a Σ17(410) copper grain boundary with sulfur replacing the host atom at the compact site was studied in r2SCAN (our DFT code, on a learned potential's structure), where its grain boundary specific resistivity equals 0.6465 fΩ m².
Within r2SCAN (CP2K, on a learned potential's structure), an intergranular boundary parallel to (10-11) in Ru is found to have a grain boundary specific resistivity of 0.271 fΩ m².
Within LDA (SIESTA, on a learned potential's structure, single-ζ), a Σ3 (112) twin boundary in molybdenum with sulfur replacing the host atom at one spacious site per 2 boundary unit cells is found to have a grain boundary specific resistivity of 0.8661 fΩ m².
Within LDA (CP2K, on a learned potential's structure), the Cu Σ19(116) GB with one C atom in interstitial position 1 and another replacing Cu at the open site is found to have a grain boundary specific resistivity of 0.3857 fΩ m².
Within LDA (SIESTA, on a learned potential's structure, single-ζ), a (20-23) Ru GB with S solute occupying the substitutional site with less free volume is found to have a grain boundary specific resistivity of 0.6922 fΩ m².